With PBEsol+U+SOC, we obtain for NiCdCs₂F₆ (space group Fm3̄m) (remark: not the ground state) a maximum atom-resolved spin moment of 1.857 μ_B and a largest magnitude of the atomic orbital moment μ_L of 0.204 μ_B. With SCAN, we obtain for HgBa₂AsSb (space group P2₁/m) (remark: doubtful: it includes the strain energy of another functional's geometry) a formation energy from the elements of -1.02 eV per atom. Calculations on Bi₄SnS₇ (space group Cm) with GGA-PBEsol yield a cell volume per atom of 25.1 Å^3/atom. Calculations on BiSb₃O₂S₄ (space group Cm) with r²SCAN (remark: doubtful: the cell and its end members may not have kept one structure) yield an enthalpy of mixing ΔH_mix from the Cmc21 end members Bi₂OS₂ and Sb₂OS₂ of 2.656 meV atom⁻¹. With r²SCAN, we obtain for a neutral missing Rh atom (v_Rh) in Rh₃Ru₄ (space group P6₃/m) (ruthenium-rich, 28 atoms/cell) a defect formation energy of 2.06 eV. With GGA-PBEsol, we obtain for a neutral In vacancy (next to 4 Ag and 4 In) in Sr3Ag8In3 (space group C2/m) (28-atom cell) a DOS near E_F (about ±0.4 eV) of 0.443 states/eV per atom. With BEEF-vdW, we obtain for the InRu₂Ta(110) surface (space group Fm3̄m) (slab thickness = 4.5 Å) an E_vac − E_F of 4.77 eV. With BEEF-vdW, we obtain for a neutral missing S atom (v_S) (site 4 of 4) in a sheet of scandium thiophosphate (36-atom supercell) (remark: doubtful) an electron affinity (EA) of 4.79 eV. With HSE, we obtain for a (0001) film of Rh2In3 (about 11 Å thick, with Ga for the outermost In) a DOS near E_F (about ±0.2 eV) of 0.407 states/eV per atom. With r²SCAN, we obtain for ReW₂TaSe₈ (space group Pmm2) (remark: doubtful: the cells may be in different spin or electronic states, so their differences needn't come from the stated change) a DOS near E_F (about ±0.4 eV) of 0.342 states/eV per atom. Calculations on the Zn₂Co₃Nb₂(112̄0) surface (space group R3̄m) (slab thickness = 10.5 Å) with r²SCAN yield an average nearest-neighbour interatomic distance of 2.422 angstrom, a vertical distance between the film's topmost and bottommost nuclei of 8.482 angstrom and a minimum atomic pair distance r_min of 2.377 angstrom. With r²SCAN, we obtain for S substituting for P in chalcopyrite MgSiP2 (space group I-42d) (1 in 20) a lattice parameter a of 5.721 angstrom, a c-axis lattice parameter of 10.15 angstrom, an average bond length at the dopant site (2 nearest neighbors) of 2.322 angstrom and a per-atom volume change ΔV/V_0 of -0.412 %. With HSE, we obtain for the CoMg₄(001) surface (space group C2/c) (slab thickness = 7.8 Å) a theoretical band gap E_g of 0.00 eV. With GGA-PBEsol, we obtain for BaAs₃ (space group P2₁/c) a formation energy from the elements of -0.60 eV per atom. With PBEsol+SOC, we obtain for the Al₄Pt₂Mn(0001) surface (space group R3̄m) (slab thickness = 13.5 Å) an E_vac − E_F of 4.40 eV. Calculations on a Pd substitutional on Cu (Pd_Cu) in L12 CuAu₃ (25% Pd substitution) with r2SCAN+SOC yield a DOS near E_F (about ±0.4 eV) of 0.298 states/eV per atom. With GGA-PBEsol, we obtain for the Al₂Cu₄Y(101) surface (space group I4/mmm) (slab thickness = 4.0 Å) an E_surf of 1.69 J/m2. With MS1, we obtain for a Na substitutional on Si (Na_Si) in A15 trichromium silicide (on 1 of 8 sublattice sites) a ΔE_sub of 6.65 eV. With PBEsol+DMFT, we obtain for AlFeSr₂O₆ (space group P4/mmm) a largest screened d-shell local moment in the paramagnetic phase of 2.981 μ_B and a maximum equal-time d-shell moment of 3.236 μ_B. With HISS, we obtain for the (100) surface of BaS3 (space group Aea2) (13.7 Å film) (remark: doubtful: it includes the strain energy of another functional's geometry) an E_surf of 0.27 J/m2. With r2SCAN+SOC, we obtain for Nb substituting for Zr in Zr2GaN (space group P63/mmc) (1 in 16) a DOS near E_F (about ±0.4 eV) of 0.364 states/eV per atom. With optB86b-vdW, we obtain for Nb₅Te₄ (space group I4/m) a DOS near E_F (about ±0.4 eV) of 0.655 states/eV per atom. Calculations on IrTiGe (space group P6̄m2) with r²SCAN yield a cell volume per atom of 15.0 Å^3/atom. Calculations on Sn substituting for As (site 1 of 3) in Pb2As3O6Br (space group P21/m) (1 in 12) with HSE yield a lattice parameter a of 8.442 angstrom, a b lattice parameter of 5.438 angstrom, a c-axis lattice parameter of 10.98 angstrom, an average bond length at the dopant site (3 nearest neighbors) of 2.021 angstrom and a per-atom volume change ΔV/V_0 of 0.902 %.